Simulation summary

r2SCAN meta-GGA predicts that BaSrBiSbO6 [R3] has a calculated density of 7.08 g/cm3, a ΔE vs. competing phases of 21 meV/atom and a cohesive energy Ec of 4.79 eV/atom.

r2SCAN meta-GGA gives ordered In0.5Ga0.5N [I-42d] a calculated density of 6.62 g/cm3, a ΔE vs. competing phases of 33 meV/atom and a cohesive energy Ec of 4.05 eV/atom.

r2SCAN+rVV10 predicts that Sb2Te2S [R-3m] has a calculated density of 5.88 g/cm3, a ΔE vs. competing phases of 2 meV/atom and a cohesive energy Ec of 2.92 eV/atom.

r2SCAN+U predicts that MoVFeO7 [P-1] has a calculated density of 3.63 g/cm3 and a ΔE vs. competing phases of 7 meV/atom.

r2SCAN meta-GGA predicts that Al2Ca2Ge3 [C2/m] has a calculated density of 3.68 g/cm3, a ΔE vs. competing phases of 41 meV/atom, a cohesive energy Ec of 3.80 eV/atom and a DOS at EF of 0.31 per eV per atom.

r2SCAN meta-GGA gives ThN [P4/nmm] a calculated density of 8.07 g/cm3, a ΔE vs. competing phases of 156 meV/atom, a cohesive energy Ec of 6.94 eV/atom and a DOS at EF of 0.46 per eV per atom. Measurements on ThN (Fm-3m) find a density of 11.9 g/cm³ and a cohesive energy of 1426 kJ/mol, or 7.39 eV per atom (heats of formation).

r2SCAN meta-GGA gives Ir3CeB2 [P6/mmm] a calculated density of 15.04 g/cm3, a ΔE vs. competing phases of 5 meV/atom, a cohesive energy Ec of 7.04 eV/atom and a DOS at EF of 0.36 per eV per atom.

r2SCAN meta-GGA predicts that rhombohedral Ca3SiO5 [R3m] has a calculated density of 3.09 g/cm3, a ΔE vs. competing phases of 52 meV/atom and a cohesive energy Ec of 6.04 eV/atom. In experiments on it, the density is 3.22 g/cm³ (rhombohedral).

r2SCAN meta-GGA gives Nb4SiC3 MAX phase a calculated density of 7.18 g/cm3, a ΔE vs. competing phases of 57 meV/atom, a cohesive energy Ec of 7.26 eV/atom and a DOS at EF of 0.44 per eV per atom.

r2SCAN meta-GGA gives Bi2Mn2O7 [Fd-3m] a calculated density of 8.19 g/cm3, a ΔE vs. competing phases of 51 meV/atom and a cohesive energy Ec of 4.46 eV/atom.

r2SCAN+rVV10 gives wurtzite MgSe [P6_3mc] a calculated density of 3.29 g/cm3, a ΔE vs. competing phases of 19 meV/atom and a cohesive energy Ec of 3.71 eV/atom. Experiment gives MgSe (phase not stated) a density of 4.21 g/cm³ and a cohesive energy of 662 kJ/mol (heats of formation).

r2SCAN+rVV10 gives Zn3Tl2F8 [R-3m] a calculated density of 6.02 g/cm3, a ΔE vs. competing phases of 70 meV/atom and a cohesive energy Ec of 3.66 eV/atom.